Simulation summary

Ge2MoF8 (space group P-1, triclinic) / r²SCAN+U+rVV10 / hole mass (at 10° from [10−1]) 2.5 m_e / hole mass (at 20° from [1−10]) 8.0 m_e / hole mass (at 18° from [111]) 33 m_e
MgO (space group Ibam, orthorhombic) / r2SCAN / hole mass (along c) 0.58 m_e / hole mass (along b) 2.0 m_e / hole mass (along a) 2.5 m_e
Tb2CBrCl (space group P3m1, trigonal) / r²SCAN+rVV10 / hole mass (in the ab plane) 0.85 m_e / hole mass (along c) 34 m_e
Ba2CuGe2O7 (space group P-421m) / r2SCAN / hole mass (in the ab plane) 7.8 m_e
C14H14Cl2Sn (space group C2/c, monoclinic) / r²SCAN+rVV10 / hole mass (along [101]) 0.94 m_e / hole mass (along b) 0.99 m_e
CaAcSnN3 (space group Pmmn) / r2SCAN / hole mass (along b) 0.26 m_e / hole mass (along a) 2.2 m_e / hole mass (along c) 19 m_e
CH3CoNa3O7P2 (space group P21/m, monoclinic) / r²SCAN+rVV10 / hole mass (along b) 8.9 m_e
RbNaTl2Cl4 (space group P2/m, monoclinic) / r²SCAN+rVV10 / hole mass (at 7° from c) 1.3 m_e / hole mass (along b) 2.8 m_e / hole mass (at 7° from the normal to the bc plane) 3.2 m_e
Ba3LaV3O12 (space group Cm) / r2SCAN / hole mass (along b) 12 m_e / hole mass (at 30° from [101]) 22 m_e
Ag4O2N2S (space group Pna21, orthorhombic) / r2SCAN / hole mass (along c) 0.75 m_e / hole mass (along a) 1.2 m_e / hole mass (along b) 2.0 m_e
C8H7CoN3O2S2 (space group P-1, triclinic) / r²SCAN+rVV10 / hole mass (along [1−10]) 1.8 m_e
Rb2AgNbO4 (space group I-4, tetragonal) / r2SCAN / hole mass (in the ab plane) 5.7 m_e / hole mass (along c) 2.6 m_e